Computed values

the tool for HSE06 with many-body dispersion gives HfSeI [Pmmn] (scheme: MBD-FI, parts: layers) an E_exf (HSE06, no dispersion) of -2.5 meV/Å². the tool for HSE06 with many-body dispersion predicts that triclinic PdTeCl₂ [#2] (scheme: MBD-FI, parts: layers) has an E_exf (HSE06, no dispersion) of -3.6 meV/Å².